Computed values

[PBEsol on r²SCAN+rVV10 geometries] bulk Hf0.5Zr0.5O2 crystal with the polar Pca2_1 structure, ordered alloy, at +2% biaxial strain in its (111) plane (remark: not checked against measurements): optical permittivity normal to (111) = 5.33